compound & symmetry & case & method & enthalpy of formation [eV atom⁻¹] \\
\hline
La2 Mo1 O12 Te3 & Pnma, #62 & - & r²SCAN+D4 & -2.22 \\
Lu2NiIr & Fm-3m & - & DFT (r2SCAN) & -0.76 \\
Be2 Zn1 & Fd-3m, #227 & - & DFT (PBE) & 0.06 \\
Ca2 H2 S3 & R-3m, #166 & - & DFT (PBEsol) & -1.28 \\
Br1 Mo1 Se1 & F-43m, #216 & - & HSE06+D3 & -0.70 \\
N3 W1 Y1 & Ima2, #46 & - & DFT (r2SCAN) & -1.16 \\
In1 Li3 O3 & R-3, #148 & - & DFT (r2SCAN) & -1.95 \\
WMo7N12 & P1 & - & DFT (r2SCAN) & -0.50 \\
Nb2 O12 Sr3 Ti2 & R3, #146 & - & DFT (r2SCAN) & -3.26 \\
Eu2ThO4Se & P4/mmm & - & DFT (r2SCAN) & -3.27 \\
Be1 F5 Sb1 & P4/n, #85 & - & r²SCAN+rVV10 & -2.88 \\
Ba1 O5 Ra2 Ti1 & P4/mmm, #123 & - & DFT (r2SCAN) & -3.05 \\
CoRhO2(OH)2 & Cm & no spin & r²SCAN+rVV10 & -1.13 \\
Zn3Be2Se5 & C2 & - & hybrid DFT (HSE06) & -0.88 \\
Ge2 Pb1 S4 Sn1 & Pm, #6 & - & rev-vdW-DF2 & -0.42 \\
ordered In0.5Al0.5S & P21/c, #14 & - & r²SCAN+rVV10 & -0.90 \\